Computed values

crystal & space group & functional & remark & formation energy [eV per atom] & lab value \\
\hline
Ag2CdPbS2Se2 & Fmm2 & PET-OMAD-S (machine-learned potential) & - & -0.21 & - \\
Ba$_{2}$CuZn & R3m, rhombohedral & r²SCAN+SOC & - & -0.12 & - \\
Cu$_{2}$TlAlSe$_{4}$ & I-42m, tetragonal & PBEsol & - & -0.39 & - \\
CaInAlF$_{6}$ & P312, trigonal & PET-MAD-S 1.6 (machine-learned potential) & - & -3.48 & - \\
LaScGe$_{2}$ & Amm2, orthorhombic & PBEsol & - & -0.78 & - \\
MgTiZr2C & P4/mmm & r2SCAN & - & -0.42 & - \\
ScAg$_{2}$Ga$_{2}$ & I4/mmm, tetragonal & HSE06 & - & -0.24 & - \\
Nb$_{2}$Ni$_{2}$SiGe & Imma, orthorhombic & HSE06 & - & -0.63 & - \\
hexagonal MoP & - & HSE06 & doubtful: it includes the strain energy of another functional's geometry & -0.74 & - \\
MgZnSc4O8 & R3m & r²SCAN+D3(BJ)-ATM & - & -3.40 & - \\
ReIr$_{5}$ & Cmmm, orthorhombic & r2SCAN & - & -0.11 & - \\
BaIn2O4 & Fd-3m & MACE-MPA-0 (machine-learned potential) & - & -2.02 & - \\
ZrS2 & Pca21 & HSE06 & doubtful: it includes the strain energy of another functional's geometry & -1.62 & ZrS2 (P-3m1): formation enthalpy = -135.3 kcal/mol, or -1.956 eV/atom (298 K) \\
Ag2AlInO4 & C2/m & LDA & - & -1.71 & - \\
W3VC4 & Pmm2 & LDA & doubtful: it includes the strain energy of another functional's geometry & -0.23 & - \\
MgSrNF & R3m & HSE06 & - & -1.73 & - \\